According to r²SCAN, Cr migration by the interstitial mechanism in W in Pm-3n has a Bader charge of Cr (at the transition state) of -0.10 e, a magnetic moment of Cr (at the transition state) of 0 μB, a relaxation volume (at the transition state) of 16.4 Å³ and a shortest Cr-W distance (at the transition state) of 2.08 Å.
According to PBEsol on HSE06 geometries, Mn on Hf's site in HfSiO4 in I41/amd (charge -2, spin 5/2, about D2d symmetry, nucleus: O with 1 Si at 1.63 Å and 2 Hf at 2.07 to 2.33 Å, 4.57 Å from the atom with the most spin, mean of 4 alike) has an isotropic ¹⁷O hyperfine coupling a of -0.60 MHz, an axial ¹⁷O hyperfine coupling b (A∥ = a + 2b) of -0.15 MHz, a quadrupole coupling eQVzz/h of ¹⁷O of -2.56 MHz and a net spin on the atom (in its Voronoi cell) of 0.003 electrons.
At the rev-vdW-DF2 level, Ni(iPr-amd)2 adsorbed on Ni/Si-terminated NiSi(111) precovered with 3.9 Cl per nm² (1.54 nm² cell, iPr-amd: N,N'-diisopropylacetamidinate) (remark: the surface itself rearranges; the layer rearranges into a higher form than its reference, and a lower one may exist; an adsorbed state may be short-lived; the search may have missed a lower arrangement of the layer) shows a shortest bond from adsorbate Ni to surface Si of 2.21 Å, a shortest bond from adsorbate Ni to surface Ni of 2.49 Å, a shortest bond from adsorbate N to surface Si of 1.86 Å, a longest C-C bond length within the adsorbate of 1.54 Å, a longest Ni-N bond length within the adsorbate of 2.07 Å and a longest C-N bond length within the adsorbate of 1.51 Å.
According to LAK ΔSCF on r2SCAN geometries, a Zn atom (neighbours O at 1.92, 1.94, 2.00 and 2.07 Å; nearest metal Zn at 2.95 Å) in indium zinc oxide (amorphous, 2 In per 1 Zn) (pristine, quenched model 3) (remark: not checked against measurements; a learned potential made the glass) has a core-level Zn 2p binding-energy shift (relative to its element's mean in the defect-free film) of 0.13 eV.
At the r²SCAN level, an O atom (bonded to 3 Ga; 3.04 Å from the defect) at an O vacancy holding two H (charge +2; as one H on metal and a hydroxyl; the missing O was bonded to 2 Ga and 1 Zn; nearest metals Ga at 1.7 Å, Zn at 2.0 Å, Ga at 2.5 Å, Zn at 2.9 Å and Ga at 3.1 Å) in gallium zinc oxide (amorphous, 2 Ga per 1 Zn) (remark: not checked against measurements; a learned potential made the glass; includes a lasting rearrangement of the glass; without the cell's charged background, about 0.2 eV higher per unit of positive charge; with the core hole its sign may differ) shows an initial-state O 1s binding-energy shift (relative to its element's mean in the defect-free film) of 0.42 eV and an initial-state O 1s binding-energy shift (relative to the same atom without the defect) of 0.27 eV.
At the RPBE ΔSCF on r2SCAN+rVV10 geometries level, an O atom (in C2H3O; bonded to C, and to Pt of the surface) of reacted acetic acid (split into C2H3O (on O and Pt) and OH (on Pt)) on Pt(111)-(2×2) with 0.25 ML of O in fcc sites (θ = 0.94 nm⁻²) (remark: other products may be lower) shows a core-level O 1s binding energy (from the Fermi level, calibrated to one measured line) of 530.86 eV.
According to RPBE, Br at the Σ3 (111)[1-10] symmetric tilt grain boundary in bcc Mo (one solute atom per 0.69 nm²) (remark: the same calculation in r2SCAN missed its lab check) has a segregation energy from a substitutional site in bulk Mo (negative if bound) (most stable site) of -1.16 eV.
According to r2SCAN ΔSCF on HSE06 geometries, an O atom (bonded to 4 In at 2.08 to 2.31 Å; 2.1 Å from the defect's centre; 3.2 Å into the amorphous In2O3 from the interface) at an O vacancy (charge +2; 1.3 Å into the amorphous In2O3 from the interface) in a stack of non-crystalline HfO2 layer over a non-crystalline In2O3 underlayer (remark: atoms' shifts narrowly missed their lab check; one small model of the interface; includes a wider rearrangement of the stack) has a core-level O 1s binding-energy shift (relative to the mean line inside the amorphous In2O3 without the defect) of 0.24 eV.
According to DD-PBE0 on HSE06 geometries, substitutional Ir on the Al site (IrAl) in sapphire (aluminium oxide) (charge +1, spin 1/2, about C3 symmetry, nucleus: Al with 6 O at 1.83 to 2.01 Å, 2.85 Å from the atom with the most spin, mean of 3 alike) (remark: the isotropic part lacks core polarization) has an isotropic ²⁷Al hyperfine coupling a of 5.41 MHz and an axial ²⁷Al hyperfine coupling b (A∥ = a + 2b) of 0.89 MHz.
According to r2SCAN on r2SCAN+rVV10 geometries, a Cl atom (in Cl4Mo; bonded to Mo, and to 2 Ti of the surface) of the adsorbed product of the step MoCl5 → MoCl4* + Cl* on pristine Ti(0001) (θ = 0.84 nm⁻²) (remark: the product may have lower forms) has a Bader charge of Cl (ground state) of -0.73 e, a Bader charge of Cl (with the core hole, counting its charge) of -0.14 e and an adsorbate's gain of Bader electrons with the core hole (which overstates the charge transfer) of 0.59.
According to rev-vdW-DF2, SiH3CH3 on Si-terminated Mo3Si(110) with 7.4 Br atoms per nm² preadsorbed (surface cell area 1.35 nm²) (remark: a rough estimate, and no saddle) has an energy to press the molecule through the layer, relative to the gas of 0.75 eV.
According to r²SCAN, the Cd interstitial (Cd_i) in hexagonal tantalum disilicide (TaSi2) in P6_222 (remark: not checked against measurements; it pushes an atom of Si off its site) has a solution energy (against bulk Cd) of 6.23 eV.
According to PBEsol (partly with r2SCAN force constants) + T-matrix and Boltzmann transport, substitutional Ni on the Al site (NiAl) in 2H-aluminium nitride (net charge -2, 1 unpaired e⁻, 1E20 defects/cc, free-carrier scattering omitted) (remark: the same calculation in r2SCAN missed its lab check on dopants that give free carriers; the defect's scattering is probably a little low; leaves out scattering by the defect's spin or reorientation; sensitive to a small gap between the defect's levels) has a mean phonon-defect scattering rate (2 THz) of 2.0 ns⁻¹, a mean phonon-defect scattering rate (3 THz) of 290 ns⁻¹, a mean phonon-defect scattering rate (4 THz) of 72 ns⁻¹, a mean phonon-defect scattering rate (6 THz) of 110 ns⁻¹, a mean phonon-defect scattering rate (8 THz) of 140 ns⁻¹ and a mean phonon-defect scattering rate (12 THz) of 130 ns⁻¹.
At the r²SCAN level, an H atom (neighbours Ga at 1.54 Å (which has 3 O), Ga at 2.15 Å (5 O); nearest O at 2.35 and 2.38 Å) at interstitial H (charge -1; as H on metal; nearest metals Ga at 1.5 Å, Ga at 2.2 Å, Ga at 2.7 Å, Ga at 2.8 Å and Ga at 2.9 Å) in Ga2O3 (amorphous) (remark: such values missed their lab check, which had only other elements; a learned potential made the glass; usually not the lowest form at this charge) shows a quadrupole coupling C_Q of ²H of 0.085 MHz and a field-gradient asymmetry η of 0.11.
According to transition-state theory on r2SCAN+rVV10 with PBEsol's prefactor, the Au monomer at an A step (square microfacet) on Rh(111) (remark: this method missed its lab check on barriers; the slab's magnetism may be an artefact; the prefactor is assumed, and may be tenfold off) has a rate per path of descending the step by exchange (25 °C) of 0.089 s⁻¹, a rate per path of descending the step by exchange (100 °C) of 39 s⁻¹, a rate per path of descending the step by exchange (250 °C) of 39000 s⁻¹ and a rate per path of descending the step by exchange (400 °C) of 1.8e+06 s⁻¹.
At the HSE06 level, substitutional S on the O site (SO) in rock-salt magnesia (charge +3, spin 1/2, about C1 symmetry, nucleus: O with 1 S at 1.69 Å and 4 Mg at 2.08 to 2.30 Å, 1.69 Å from the atom with the most spin) (remark: this charge is never the stable one) shows a principal ¹⁷O hyperfine value (smallest in size) of 4.10 MHz, a principal ¹⁷O hyperfine value (middle in size) of 8.84 MHz, a principal ¹⁷O hyperfine value (largest in size) of -9.77 MHz and a core-polarization part of the isotropic ¹⁷O hyperfine coupling of 1.75 MHz.
According to HSE06 on r2SCAN geometries, an O atom (bonded to 1 In and 2 Ga; 2.84 Å from the defect) at interstitial H (charge -1; as H on metal; nearest metals Ga at 1.5 Å, Ga at 2.6 Å, Ga at 2.7 Å, In at 2.8 Å and Ga at 3.1 Å) in indium gallium oxide (amorphous, 1 In per 5 Ga) (remark: such values missed their lab check; a learned potential made the glass; usually not the lowest form at this charge; includes a lasting rearrangement of the glass) has a quadrupole coupling C_Q of ¹⁷O of -5.65 MHz.
At the PBEsol ΔSCF on r2SCAN+rVV10 geometries level, a Cl atom (bonded to Mo; one of 2 alike) of intact adsorbed MoO2Cl2 on bare zinc-blende ZnS(110) (θ = 0.82 nm⁻²) (remark: not checked against measurements; less sure, as electrons probably drifted into a level that the hole pulls down) shows a core-level Cl 2p3/2 binding-energy shift (relative to Cl bonded to Mo in gaseous MoO2Cl2) of -2.30 eV.
At the B2GP-PLYP-D3(BJ)//ωB97X-D3(BJ) level, the gas-phase dissociative ionization e⁻ + SnCl3(hfac) → SnCl2(hfac)⁺ + Cl + 2 e⁻ (hfac: hexafluoroacetylacetonato) (remark: not checked against measurements) shows a thermochemical threshold energy at 0 K of 10.87 eV.
At the r²SCAN level, the (110) surface of BAs in F-43m (18.6 Å slab, relaxed in the 1×1 cell, cut between atomic planes 1.69 Å apart, with B and As outermost on both sides, for the outermost As atom) shows an outward displacement from the bulk site of 0.17 Å, a lateral displacement from the bulk site of 0.09 Å, a Bader charge of -0.14 e and a shortest As-B distance of 2.037 Å.
At the PBEsol level, the band of the Hf-O stretch of OH bonded to two Hf (one mode per cell) at the reacting site before the step O-H* + O-MoO2Cl* → (O)2MoO2* + HCl (earlier: MoO2Cl2 binds at O-H and loses Cl as HCl) on (-111) facet of monoclinic HfO2 hydroxylated to 2.3 terminal and 2.3 bridging OH sites per nm² (cell area 1.3 nm²) (remark: other bonds also changed, which the equation doesn't show) shows a mean length of the stretching bonds of 2.087 Å.
At the LC-ωPBE-D3(BJ)/SMD//B3LYP-D4 level, Si–O bond cleavage in Si(OSiH3)F2-OSiH3 (a cluster model of SiO2) by HF2⁻ in aqueous solution (1 M etchant, 2 more waters treated explicitly, associative channel, distinct from the lowest-lying path found) (remark: this method missed its lab check) shows a Gibbs energy barrier at 25 °C (largest rise from the reactants or any minimum reached first) of 37.8 kJ/mol.
At the r2SCAN on HSE06 geometries level, C on Si's site next to interstitial C in 4H-SiC in P63mc (4H polytype, charge +1, spin 1/2, on the quasi-cubic site of Si, about Cs symmetry, nucleus: C with 3 C at 1.40 to 1.52 Å, part of the defect and with the most spin) (remark: in a test radical the isotropic part was over 25% off the all-electron value) shows an isotropic ¹³C hyperfine coupling a of 163 MHz and an axial ¹³C hyperfine coupling b (A∥ = a + 2b) of 67.5 MHz.
According to harmonic transition-state theory on rev-vdW-DF2, the reaction Ti(CH3)Cl3* → Ti(CH2)Cl3* + H* on Al-terminated γ-TiAl(110) precovered with 3.7 CH3CH(CH2)CH3 per nm² (surface cell area 1.37 nm²) (remark: this method missed its lab check on clean surfaces' barriers; the layer rearranges into a higher form than its reference, and a lower one may exist; the barrier may be too high, as the path starts above the reactants' lowest state; the surface itself rearranges; may include a further rebuilding of the surface; may be too fast, as any rise to the separated fragments isn't counted) has a log10 of the forward rate constant in s⁻¹ (200 °C) of 9.4, a log10 of the forward rate constant in s⁻¹ (300 °C) of 10.1 and a log10 of the forward rate constant in s⁻¹ (400 °C) of 10.6.